Task: estimate the DFT-PBEsol result for In4GaPAs4 (Imm2) (-0.8% uniaxial strain along [010]) (remark: without LO-TO splitting).
Answer: top zone-centre optical mode 313 cm⁻¹

Task: estimate the hybrid DFT (HSE06) result for MAX-phase Ti<sub>2</sub>AlN (+2% uniaxial strain along [1-100]).
Answer: calculated band gap E<sub>g</sub> 0.0 eV
In the lab, unstrained Ti2AlN (MAX phase, P63/mmc) shows a band gap of 0 eV (a metal, no gap).

Q: What does revTPSS give for tetragonal Cu<sub>2</sub>ZnI<sub>4</sub> (#111)?
A: The average volume per atom is 30 Å³/atom.

Q: What does hybrid DFT (HSE06) give for monoclinic NbAsP (#12) (+3.6% shear strain between [001] and [010])?
A: The calculated band gap E<sub>g</sub> is 0.0 eV.